First-principles data

Pb₃Sn₃STe₅ in Cm, #8, -2.4% biaxial strain in the (001) plane / DFT-r2SCAN / volume: 32.1 Å³/atom